First-principles data

r2SCAN, for the best-conducting or the mean polarisation predicts that rhombohedral NbSn2S2 (space group #160) (wavelength: 633, thickness: 10) has a lowest plasmon excitation energy (polarization-averaged or polarized along the best-conducting direction) of 4.42 eV. r2SCAN, for the best-conducting or the mean polarisation predicts that orthorhombic CdPt2Sr2 (space group #71) has a lowest plasmon excitation energy (polarization-averaged or polarized along the best-conducting direction) of 8.63 eV. r2SCAN, for the best-conducting or the mean polarisation predicts that orthorhombic PtScSi (space group #62) has a lowest plasmon excitation energy (polarization-averaged or polarized along the best-conducting direction) of 17.83 eV. r2SCAN, for the best-conducting or the mean polarisation gives tetragonal HgCa2Ba2 (space group #139) (remark: above a zero of ε1 at 3.89 eV that is too damped to count) a lowest plasmon excitation energy (polarization-averaged or polarized along the best-conducting direction) of 7.11 eV. r2SCAN+rVV10, for the best-conducting or the mean polarisation predicts that orthorhombic SrTe3 (space group #63) has a lowest plasmon excitation energy (polarization-averaged or polarized along the best-conducting direction) of 3.64 eV. PBEsol, for the best-conducting or the mean polarisation predicts that orthorhombic AgMgCa (space group #62) (wavelength: 350, thickness: 10) (remark: above a zero of ε1 at 4.72 eV that is too damped to count) has a lowest plasmon excitation energy (polarization-averaged or polarized along the best-conducting direction) of 9.32 eV. r2SCAN, for the best-conducting or the mean polarisation predicts that orthorhombic Sn2PbCa3 (space group #63) has a lowest plasmon excitation energy (polarization-averaged or polarized along the best-conducting direction) of 0.76 eV. r2SCAN, for the best-conducting or the mean polarisation gives rhombohedral VScC2 (space group #166) (remark: above a zero of ε1 at 0.46 eV that is too damped to count) a lowest plasmon excitation energy (polarization-averaged or polarized along the best-conducting direction) of 12.29 eV.